Computed values

Calculations on LaCu2Al (R-3m) with RPA@r2SCAN yield a ΔE<sub>f</sub> of -0.3 eV atom⁻¹.